Ba2V4Te3O18 in C2/c by r²SCAN, corrected for spin-orbit coupling -> calculated band gap 3.2 eV